Compound  Case  Method  Remark  Binding energy (positive if bound) relative to a free S atom (charge +1 before and after) [eV]  Binding energy (positive if bound) relative to a free S atom (charge 0 before and after) [eV]  Binding energy (positive if bound) relative to a free S atom (charge -1 before and after) [eV]  Binding energy (positive if bound) relative to a free S atom (Fermi level at the VBM of Si) [eV]  Binding energy (positive if bound) relative to a free S atom (Fermi level at mid-gap of Si) [eV]  Binding energy (positive if bound) relative to a free S atom (Fermi level at the CBM of Si) [eV]
Si4O5N2 on (001) silicon  Si dangling bond (backed by three Si, a model of the Pb1 centre) with added S near the interface, 1.1 Å into the Si from interface 2  HSE06 hybrid DFT  one site in one model; the site was built around H, so may be tight; a lower structure may be missing; the passivant also bonds to other atoms; not checked against measurements  2.99  2.53  2.83  2.99  2.56  2.82